{"compound": "InSe", "system": "sheet", "method": "PBE+D3(BJ)", "computed band gap Eg [eV]": 1.62}
{"compound": "Bi2Te3", "system": "sheet, two layers, parallel, Te over Te", "method": "DFT (LDA)", "computed Eg^dir [eV]": 0.917}